DFT results

1. RbSnBr3 (Pm-3m): PBE0 theoretical minimum direct energy gap 2.136 eV
2. GeSi2N4 (Imma), -0.8% biaxial strain in the (001) plane: optB86b-vdW theoretical minimum direct energy gap 1.890 eV
3. Ga3Al2BN6 (Cm), at 2 GPa: HSE06@PBE theoretical minimum direct energy gap 4.459 eV
4. cubic CsSnBr3 (Pm-3m), -2% uniaxial strain along [110]: HSE06@PBE theoretical minimum direct energy gap 1.178 eV
5. AlCu<sub>2</sub>InO<sub>4</sub> (P-3m1): HSEsol theoretical minimum direct energy gap 3.298 eV
6. AgSbF2Br2 (Pmn21): PBE+D3(BJ) theoretical minimum direct energy gap 1.947 eV
7. CaGaHSi (P3m1), in the CaGaGeH lattice: PBE theoretical minimum direct energy gap 1.117 eV
8. AlO<sub>6</sub>Sc<sub>3</sub> (R-3): LDA theoretical minimum direct energy gap 4.215 eV